Computed values

intralayer Pd interstitial in free-standing monolayer 2H-MoSe2
functional: dielectric-dependent range-separated hybrid r2SCAN
remark: the same atoms are lower as another defect; a charge is only barely stable; such values missed their lab check
(2+/+) charge transition level above the VBM: 0.11 eV
(2+/+) charge transition level below the CBM: 2.33 eV
CTL (+2/+1) w.r.t. vacuum: -5.88 eV

rhombohedral YOF [R-3m], vanadium (V, which isn't a vacancy) on Y's site
functional: DD-RSH-CAM
remark: less sure for a partly filled d or f shell; a charge may not be stable; the carriers may be the host's own; the host's gap may be too wide; this method missed its lab check
(−/2−) charge transition level above the VBM: 7.52 eV
(−/2−) charge transition level below the CBM: 1.00 eV
(2−/3−) charge transition level above the VBM: 7.74 eV
(2−/3−) charge transition level below the CBM: 0.79 eV

F adatom on freestanding 1L-MoS2 (2H, biaxial strain ε = +2%)
functional: r2SCAN+rVV10
remark: such values missed their lab check
(+/0) charge transition level above the VBM: 0.49 eV
donor ionization energy (+/0): 0.81 eV
CTL (+1/0) w.r.t. vacuum: -5.53 eV
acceptor ionization energy (0/−): 1.02 eV
(0/−) charge transition level below the CBM: 0.27 eV
CTL (0/-1) w.r.t. vacuum: -4.99 eV

LiNbO3-type LiTaO3, substitutional Sr on the Ta site (SrTa)
functional: DD-RSH-CAM
(3+/+) charge transition level above the VBM: 2.13 eV
(3+/+) charge transition level below the CBM: 4.41 eV
(+/3−) charge transition level above the VBM: 2.59 eV
(+/3−) charge transition level below the CBM: 3.95 eV

HfZrO4 [Pc], complex of substitutional C on the O site and substitutional Y on the Zr site (CO–YZr), ordered alloy, lowest-energy configuration for each charge state
functional: DFT-r2SCAN
remark: its two charges lie on unlike sites or axes; not checked against measurements
(2+/+) charge transition level above the VBM: 2.21 eV
dε(+2/+1)/dP, referenced to the VBM: -15 meV/GPa
pressure dependence of the (+2/+1) level depth below EC, d(EC − ET)/dP: 28 meV/GPa

cristobalite-like GeSe2 [I-42d], substitutional Pd on the Ge site (PdGe)
functional: DD-RSH-CAM
remark: less sure for a partly filled d or f shell
(2+/0) charge transition level above the VBM: 0.54 eV
(2+/0) charge transition level below the CBM: 2.31 eV
acceptor ionization energy (0/−): 0.93 eV
(0/−) charge transition level below the CBM: 1.92 eV
(−/2−) charge transition level above the VBM: 1.74 eV
(−/2−) charge transition level below the CBM: 1.11 eV

Al7BN8 [Cm], substitutional Ru on the Al site (RuAl), ordered alloy, Wyckoff position 4b, coordinated by 4 N at an average distance of 1.90 Å
functional: DFT-HSE06
remark: less sure for a partly filled d or f shell; the host's gap may be too narrow
acceptor ionization energy (0/−): 3.12 eV
(0/−) charge transition level below the CBM: 1.93 eV
(−/2−) charge transition level above the VBM: 4.02 eV
(−/2−) charge transition level below the CBM: 1.02 eV
(2−/3−) charge transition level above the VBM: 4.29 eV
(2−/3−) charge transition level below the CBM: 0.76 eV

InAlP2 [P-4m2], Na on Al's site
functional: DFT-HSE06
acceptor ionization energy (0/−): 0.29 eV
(0/−) charge transition level below the CBM: 1.98 eV
(−/2−) charge transition level above the VBM: 0.67 eV
(−/2−) charge transition level below the CBM: 1.60 eV

tetragonal rutile SnO2, substitutional Cr on the Sn site (CrSn), most favourable atomic arrangement for each defect charge
functional: DFT-HSE06
remark: the spin is unsure; not checked against measurements
(+/0) charge transition level above the VBM: 0.43 eV
dε(+1/0)/dP, referenced to the VBM: 8 meV/GPa
pressure dependence of the (+1/0) level depth below EC, d(EC − ET)/dP: 47 meV/GPa

AlN, complex of substitutional Ga on the Al site and a N monovacancy (GaAl–VN), total magnetization (μB): 1 for q = 0, 0 for q = -1, metastable minimum for q = 0
functional: DD-r2SCAN
acceptor ionization energy (0/−): 5.12 eV
(0/−) charge transition level below the CBM: 1.53 eV

OH on Se's site in free-standing monolayer WSe2 (2H) under 2% biaxial compression
functional: rev-vdW-DF2
remark: such values missed their lab check
(+/0) charge transition level above the VBM: 0.93 eV
donor ionization energy (+/0): 0.61 eV
CTL (+1/0) w.r.t. vacuum: -4.30 eV
acceptor ionization energy (0/−): 1.54 eV
(0/−) charge transition level below the CBM: 0.01 eV
CTL (0/-1) w.r.t. vacuum: -3.70 eV

GaN, complex of substitutional Mn on the Ga site and the Li interstitial (Mn_Ga–Li_i), most favourable atomic arrangement for each defect charge
functional: DFT-r2SCAN
remark: the pair may not be bound; not checked against measurements
(2+/+) charge transition level above the VBM: 0.40 eV
dε(+2/+1)/dP, referenced to the VBM: 3 meV/GPa
pressure dependence of the (+2/+1) level depth below EC, d(EC − ET)/dP: 33 meV/GPa

CdTe, O interstitial (O_i)
functional: DD-RSH-CAM
remark: a lower state may be missing; spin-orbit coupling matters here, and is left out; this method missed its lab check
(0/2−) charge transition level above the VBM: 1.52 eV
(0/2−) charge transition level below the CBM: 0.44 eV

InGaZnO4 [P2/m], complex of substitutional Li on the Zn site and substitutional Li on the Zn site (LiZn–LiZn), cation-ordered cell, M = 1 μB at charge +1, M = 0 μB at charge 0
functional: DFT-HSE06
(+/0) charge transition level above the VBM: 0.42 eV
donor ionization energy (+/0): 2.60 eV

Ge, As–vacancy pair (E center) (AsGe–VGe), most favourable atomic arrangement for each defect charge
functional: DFT-r2SCAN
remark: the spin is unsure
(−/2−) charge transition level above the VBM: 0.30 eV
dε(-1/-2)/dP, referenced to the VBM: -1 meV/GPa
pressure dependence of the (-1/-2) level depth below EC, d(EC − ET)/dP: 47 meV/GPa

4H-SiC, complex of a Si-on-C antisite and the H interstitial (Si_C–H_i), at the h site of C, total magnetic moment 0 μ_B for q = +1 and 1 μ_B for q = 0, metastable configuration for q = +1
functional: DD-r2SCAN
remark: one charge is never the lowest (negative U)
(+/0) charge transition level above the VBM: 2.11 eV
donor ionization energy (+/0): 1.39 eV

orthorhombic YF3 [Pnma], interstitial C
functional: DFT-HSE06
remark: a lower state may be missing; the host's gap may be too narrow; this method missed its lab check
(4+/2+) charge transition level above the VBM: 3.27 eV
(4+/2+) charge transition level below the CBM: 6.96 eV

α-quartz SiO2 [P3221], substitutional S on the O site (SO)
functional: G0W0@r2SCAN + r2SCAN relaxation energies
remark: an unsure finite-size correction; the carriers may be the host's own; a charge may not be stable; the host's gap may be too narrow; not converged with the cell's size; not checked against measurements
(2+/+) charge transition level above the VBM: 1.55 eV

GaAlSb2 [P-4m2], substitutional As on the Al site (AsAl), ordered alloy
functional: G0W0@r2SCAN + r2SCAN+rVV10 relaxation energies
remark: spin-orbit coupling matters here, and is left out; not converged with the cell's size; not checked against measurements
(+/0) charge transition level above the VBM: 0.66 eV

cubic Y2O3 [Ia-3], Cu on Y's site, on the Y site with 6 O neighbours at a mean 2.28 Å, net spin 1 μB at charge -1 and 0 μB at charge -2
functional: HISS
remark: it has rearranged away from the named sites; this method missed its lab check
(−/2−) charge transition level above the VBM: 4.10 eV
(−/2−) charge transition level below the CBM: 2.32 eV

MgZnSe2 [P-4m2], substitutional vanadium on the Zn site, ordered alloy
functional: r2SCAN+rVV10 with HSE06 band edges
remark: less sure for a partly filled d or f shell; the host's gap may be too narrow; this method missed its lab check
(+/0) charge transition level above the VBM: 1.70 eV
donor ionization energy (+/0): 1.25 eV

added Ir atom in a-GeS2, average of the lowest-energy sites of the cells
functional: r2SCAN+rVV10 on r2SCAN geometries
remark: not checked against measurements; a learned potential made the glass; the guest binds to a flaw of the glass in some cells; charge or spin leaves the guest in some cells; a charge between them is left out, as it didn't stay on the guest; inside a band
(3+/+) charge transition level above the VBM: -0.48 eV

cubic Dy2O3, substitutional Ce on the Dy site (CeDy), substitutional site 8a, coordination number 6 with O ligands, mean bond length at the site 2.28 Å
functional: r2SCAN with HSE06 band edges
remark: less sure for a partly filled d or f shell; a charge may not be stable; the host's gap may be too narrow; not checked against measurements
acceptor ionization energy (0/−): 5.34 eV
(0/−) charge transition level below the CBM: 0.11 eV

GaAs, complex of an As-on-Ga antisite and a Ga monovacancy (AsGa–VGa), total magnetic moment 0 μB for q = -1 and 1 μB for q = -2
functional: DFT-HSE06
(−/2−) charge transition level above the VBM: 1.25 eV
(−/2−) charge transition level below the CBM: 0.10 eV